First-principles data

Within DFT-r2SCAN, neutral In_{Ag} (site 3 of 4) in tetragonal Ag9ZnIn2 (space group P4/mmm, tetragonal) (24-atom supercell) is found to have an avg. 1NN radial relaxation around the defect (+ outward, − inward) of 0.024 angstrom and a largest displacement magnitude among host-lattice atoms of 0.039 angstrom. Within DFT-PBEsol, a (0 1 0)-oriented surface of monoclinic La2S3 (lanthanum(III) sulfide) (space group C2/m, monoclinic) (6.3 Å thick film) is found to have an electron affinity (EA) of 2.61 eV.